First-principles data

compound	symmetry	method	density of states within about 0.2 eV of the Fermi level [states/eV per atom]	mean Fermi velocity [10⁵ m/s]
Pt2Si	I4/mmm	MS1	0.246	10.36